According to r2SCAN, Mg on Cu's site at the intrinsic stacking fault on (111) in Cu (Fm-3m) has a QTAIM charge of Mg in the site adjacent to the fault plane of 1.59 e, a nearest-neighbour distance of Mg at the site closest to the fault plane of 2.576 Å, a magnesium Bader net charge away from the fault (bulk-like site) of 1.59 e, a d_NN(Mg) far from the fault of 2.574 Å and a defect relaxation volume away from the fault, in the bulk-like region of 5.4 Å^3.

At the PBEsol level, ThCr2Si2-type BaRh2As2 (I4/mmm) (r2SCAN structure) shows a product of bulk resistivity and electron mean free path for current along a, with constant mean free path of 13.8 ×10⁻¹⁶ Ω m², a ρλ along the c axis at constant λ of 15.8 ×10⁻¹⁶ Ω m² and a resistivity-mean free path product ρλ in the constant-λ approximation (from the orientationally averaged conductivity) of 14.4 ×10⁻¹⁶ Ω m².

At the r2SCAN on HSE06 geometries level, Ge_Si in alpha-quartz SiO2 (charge -1, spin 1/2, about C1 symmetry, nucleus: O with 1 Si at 1.59 Å and 1 Ge at 1.88 Å, 1.88 Å from the atom with the most spin, mean of 2 alike) (remark: a lower, rearranged state exists; the sign means little, as η is near 1) shows an eQV_zz/h at the ¹⁷O nucleus of -3.72 MHz.

According to HSE06, H_i-B_C in cubic diamond (C) (ground-state configuration in each charge state) (remark: the pair may not be bound) has a relaxation volume in charge state -2 with the Fermi level at the valence band maximum of 7.3 Å^3, a relaxation volume in charge state -2 with the Fermi level at the conduction band minimum of 5.6 Å^3, a lowest (most negative or least positive) strain derivative of the formation energy among defect orientations, (001) biaxial tension, charge state -2, Fermi level at the valence band maximum of -393 meV/%, a biaxial strain coefficient of the defect formation energy ((001) plane, tensile positive), highest value over all orientations, charge state -2, Fermi energy at the valence-band edge of -348 meV/%, a strain derivative of the defect formation energy for uniaxial stress along [110] (tensile strain positive), charge state -2, E_F at the VBM, minimum over defect orientations of -329 meV/% and a strain coefficient of the formation energy (tension positive) for uniaxial loading along [110] with free lateral relaxation, most positive over orientations, charge -2, Fermi level at E_V of -56 meV/%.

At the r2SCAN+rVV10 level, the reaction SiMe3(OMe) → C4H11OSi* + H* (by C-H scission, with the H going to the surface's N; SiMe3(OMe) = methoxytrimethylsilane) on bare TiN(100) (1.16 nm² cell) (remark: not checked against measurements) shows an energy of the adsorbed products relative to the separated reactants of -0.27 eV.

At the PBE0-D3(BJ)//ωB97X-D3(BJ) level, dissociative ionization of gas-phase InHFCl by electron impact to give InFCl⁺ + H + 2e⁻ (remark: not checked against measurements) shows a 0 K thermochemical limit for the reaction of 11.28 eV.

According to HISS + transition-state theory with a kT/h prefactor, vacant O site near the boundary between non-crystalline SiO2 and non-crystalline InGaZnO4 (model 2) (0.5 Å into the amorphous InGaZnO4 from interface 1, total charge +2, reaction: H in the O vacancy + H on a nearby anion → the vacancy + H2) (remark: one path at one site in one model; an end point may not be fully relaxed; not checked against measurements) has a log10(k_reverse [s⁻¹]) at 125 °C, incl. ZPE of 1.1 and a log10(k_reverse [s⁻¹]) at 400 °C, incl. ZPE of 6.1.

According to r2SCAN + SOC, pyrite-type AuSb2 (r2SCAN-optimized geometry) has an average carrier speed at the Fermi level of 7.56 ×10⁵ m/s.

At the DD-PBE0 on HSE06 geometries level, Cu on Zn's site next to N on O's site in wurtzite ZnO (P63mc) (charge +2, spin 1, about Cs symmetry, nucleus: Cu with 2 O at 1.85 Å and 1 N at 1.87 Å, part of the defect, 1.87 Å from the atom with the most spin) (remark: not checked against measurements) shows a ⁶³Cu NQCC (eQV_zz/h) of -35.1 MHz.

At the HSE06-D3(BJ)//r2SCAN+rVV10 level, the reaction PCl3 → PCl2* + Cl* on bare (100)-oriented Si surface reconstructed into a p(2×2) pattern of tilted dimers (1.18 nm² surface unit cell) (remark: not checked against measurements) shows an energy of the adsorbed products relative to the separated reactants of -3.40 eV.

According to ωB97M-V//r2SCAN+rVV10 with a CCSD(T) cluster correction, the etch step (*Si)2GeF2 + HF(g) → (*Si)GeF3 + *SiH (HF breaking the Ge-Si back bond; once the site has reacted with 1 F2) on Si0.5Ge0.5(100)-2×1 capped with one F per dimer atom (one Ge at the site coordinated before the step to F at 1.72 and 1.77 Å and Si at 2.39 and 2.40 Å, 1.22 nm² simulation cell) (remark: r2SCAN+rVV10 missed its lab check on barriers; one random arrangement of the alloy) has an intrinsic activation energy (relative to the adsorbed reactant) of 2.33 eV, a relative energy of the transition state, with the separated reactants as zero of 1.82 eV and a reverse barrier of 2.06 eV.

According to transition-state theory on RPBE with r2SCAN+rVV10's prefactor, a lone iridium adatom at an A step on Ir(111) whose edge has copper in every second site (remark: the same calculation in r2SCAN+rVV10 missed its lab check on barriers; the added element's arrangement is assumed; the prefactor is assumed, and may be tenfold off) has a rate constant k(25 °C) per path for descent of the step by the exchange mechanism of 640000 s⁻¹, a rate constant k(100 °C) per path for descent of the step by the exchange mechanism of 1.4e+07 s⁻¹, a rate constant k(250 °C) per path for descent of the step by the exchange mechanism of 4.7e+08 s⁻¹ and a rate constant k(400 °C) per path for descent of the step by the exchange mechanism of 3.3e+09 s⁻¹.